First-principles data

Formula, Space group, Case, Functional, Remark, Result
monoclinic Al6As4GaP3, C2/m, -, DFT (LDA), -, density of states within about 0.4 eV of the Fermi level 0.387 states/eV per atom
hexagonal Cu2Hf3PtZn3, P-62m, "point defect Cd_Zn, 16.7% Cd-doped", LAK, -, density of states within about 0.4 eV of the Fermi level 0.592 states/eV per atom
orthorhombic Al4CoNi3, Pmmm, "point defect Ag_Ni (site 1 of 2), 8.33% Ag-doped", DFT-PBEsol, -, density of states within about 0.4 eV of the Fermi level 0.487 states/eV per atom; spin polarisation near the Fermi level 0.07 %; net spin moment of the cell 0.665 μB; largest spin moment on one atom 0.170 μB
tetragonal Al6CoNi2Ru3, I4/mmm, -, DFT-HSE06, -, density of states within about 0.4 eV of the Fermi level 0.144 states/eV per atom
tetragonal Ag4BiSb3Sr2, P-4m2, "point defect Pb_Sb (4-fold site), sublattice concentration 1/12", r2SCAN+SOC, -, density of states within about 0.4 eV of the Fermi level 0.234 states/eV per atom
orthorhombic AuPSr, Pmmm, -, DFT-r2SCAN, -, density of states within about 0.4 eV of the Fermi level 0.221 states/eV per atom
tetragonal AlMgRh2, P4/mmm, "neutral point defect Rh_Mg, periodic cell with 32 atoms", DFT-r2SCAN, -, density of states within about 0.4 eV of the Fermi level 0.408 states/eV per atom
rhombohedral ordered Ba0.5Sr0.5Zn, R3m, -, HSE12s, -, density of states within about 0.4 eV of the Fermi level 0.874 states/eV per atom
triclinic Co2Sn3Y3, P-1, "point defect Bi_Sn (3-fold site), sublattice concentration 1/12", DFT-HSE06, -, density of states within about 0.4 eV of the Fermi level 0.446 states/eV per atom
monoclinic Al2Cu9Sr3, C2/m, "point defect Zn_Cu (4-fold site), sublattice concentration 1/18", DFT-HSE06, -, density of states within about 0.4 eV of the Fermi level 0.374 states/eV per atom
orthorhombic ordered LaP0.75Sb0.25, Pmmm, "point defect Ge_P (site 2 of 2), sublattice concentration 1/12", DFT-PBEsol, -, density of states within about 0.4 eV of the Fermi level 0.353 states/eV per atom
cubic Nb4O12Sr3, Im-3, "neutral point defect V_Nb, periodic cell with 38 atoms", HSEsol, -, density of states within about 0.4 eV of the Fermi level 0.179 states/eV per atom
cubic BiSr4Te3, Pm-3m, "neutral point defect Te_Sr (next to 2 Bi and 4 Te), periodic cell with 32 atoms", DFT-r2SCAN, -, density of states within about 0.4 eV of the Fermi level 0.452 states/eV per atom
hexagonal GaRhU, P-62m, "neutral point defect U_i, periodic cell with 27 atoms", DFT-r2SCAN, -, density of states within about 0.4 eV of the Fermi level 1.052 states/eV per atom; spin polarisation near the Fermi level 29.97 %; net spin moment of the cell 13.54 μB; largest spin moment on one atom 1.842 μB
hexagonal barium disilicide, P6/mmm, "point defect Cs_Ba, sublattice concentration 1/12", OFR2, -, density of states within about 0.4 eV of the Fermi level 0.526 states/eV per atom
tetragonal Au2PdSn, I-4m2, "point defect Cd_Pd, sublattice concentration 1/8", DFT-HSE06, doubtful, density of states within about 0.4 eV of the Fermi level 0.338 states/eV per atom
TaNbCo6, P4/mmm, -, DFT-r2SCAN, -, density of states within about 0.4 eV of the Fermi level 0.845 states/eV per atom; energy of mixing from TaCo3 and NbCo3 in the Pm-3m structure 0.231 meV/atom
YMn4Si2, Cmmm, "neutral Si-on-Mn antisite (6-fold site), 28-atom cell", DFT-PBEsol, -, density of states within about 0.4 eV of the Fermi level 0.756 states/eV per atom; spin polarisation near the Fermi level -1.48 %; net spin moment of the cell 2.168 μB; largest spin moment on one atom 0.664 μB
trigonal F6Fr2Nb, P-3m1, "neutral point defect Nb_i, periodic cell with 27 atoms", DFT-PBEsol, -, density of states within about 0.4 eV of the Fermi level 0.731 states/eV per atom
GaAlAs2, Cm, "neutral As-on-Ga antisite, 40-atom cell", DFT-PBEsol, -, density of states within about 0.4 eV of the Fermi level 0.370 states/eV per atom
Cu5Si, Cm, -, DFT-PBEsol, -, density of states within about 0.4 eV of the Fermi level 0.304 states/eV per atom
Sc4PtCu2Al, R-3m, -, DFT-HSE06, -, density of states within about 0.4 eV of the Fermi level 0.511 states/eV per atom
tetragonal Cu2Sc3Zn, P4/mmm, -, DFT-r2SCAN, -, density of states within about 0.4 eV of the Fermi level 0.713 states/eV per atom
trigonal Sb2SiZr6, P31m, -, SCAN+rVV10, -, density of states within about 0.4 eV of the Fermi level 0.583 states/eV per atom
trigonal diplatinum silicide, P31m, "point defect Ir_Pt (11-fold site), sublattice concentration 1/18", rev-vdW-DF2, -, density of states within about 0.4 eV of the Fermi level 0.261 states/eV per atom
monoclinic Ag5AuY6, P2/m, -, HISS, -, density of states within about 0.4 eV of the Fermi level 0.521 states/eV per atom
tetragonal Ga2NbW5, P-4m2, -, DFT-r2SCAN, -, density of states within about 0.4 eV of the Fermi level 0.310 states/eV per atom; energy of mixing from W3Ga and Nb3Ga in the Pm-3n structure -30.27 meV/atom
hexagonal Ba2Cu6P3, P-62m, "point defect Sr_Ba, sublattice concentration 1/6", DFT-PBEsol, -, density of states within about 0.4 eV of the Fermi level 0.264 states/eV per atom
hexagonal GaMgZn, P-6m2, -, DFT-PBEsol, -, density of states within about 0.4 eV of the Fermi level 0.284 states/eV per atom
orthorhombic CO2Ti6, Pnnm, "neutral point defect V_C, periodic cell with 36 atoms", HSE12s, -, density of states within about 0.4 eV of the Fermi level 0.441 states/eV per atom
orthorhombic Fe3V, Fmmm, -, DFT-PBEsol, doubtful, density of states within about 0.4 eV of the Fermi level 1.007 states/eV per atom; spin polarisation near the Fermi level -34.20 %; largest spin moment on one atom 2.086 μB
monoclinic GaNi8Pt2, C2/m, -, DFT-PBEsol, -, density of states within about 0.4 eV of the Fermi level 1.415 states/eV per atom; spin polarisation near the Fermi level -31.99 %; shear modulus (Hill average) 87.47 GPa; Young's modulus (Hill average) 232.7 GPa; largest spin moment on one atom 0.466 μB; Poisson's ratio (Hill average) 0.330